First-principles data

- MFM capacitor at 0 V (ferroelectric: tetragonal P4mm BaTiO3 (001), both electrodes: Pt (001)), 25 cation planes thick, ending in BaO, fcc Pt strained to fit the film, abrupt single-domain model, planes counted from the interface that the polarization points away from: r²SCAN+rVV10 (remark: not checked against measurements) density of states at the Fermi level in cation plane 13 4e-10 per eV per cation, density of states at the Fermi level in cation plane 14 1.6e-08 per eV per cation, density of states at the Fermi level in cation plane 15 2.5e-10 per eV per cation, density of states at the Fermi level in cation plane 16 1.3e-07 per eV per cation, density of states at the Fermi level in cation plane 17 2.1e-09 per eV per cation, density of states at the Fermi level in cation plane 18 1.8e-06 per eV per cation